Calculated properties

[HSE06+D3(BJ)] NbSn3S8 (P-3m1, No. 164) (remark: doubtful: the cell and its end members may not have kept one structure): formation energy referenced to the P-3m1 phases of SnS2 and NbS2 = 88.95 meV per atom
[r²SCAN+D3(BJ)] Nb3SnS8 (P-3m1, No. 164) (remark: doubtful: the cell and its end members may not have kept one structure): formation energy referenced to the P-3m1 phases of SnS2 and NbS2 = 73.49 meV per atom
[optPBE-vdW] NbSnS4 (P2/m, No. 10) (remark: doubtful: the cell and its end members may not have kept one structure): formation energy referenced to the P-3m1 phases of SnS2 and NbS2 = 54.01 meV per atom